## monoclinic K2 O3 Zn2 [C2/m, #12]
r2SCAN results
theoretical E<sub>g</sub> (direct): 1.99 eV

## Tl6SI2Cl2 [C2/m]
r2SCAN+rVV10 results
theoretical E<sub>g</sub> (direct): 1.93 eV
theoretical E<sub>g</sub> (with SOC): 1.48 eV